{"compound": "monoclinic Y₄GaScN₆", "space_group": "C2/m, no. 12", "method": "DFT (PBEsol)", "remark": "doubtful: the cell and its end members may not have kept one structure", "alloy formation enthalpy from the C2/m parent compounds Y₅ScN₆ and Ga₅ScN₆ [meV per atom]": 81.23}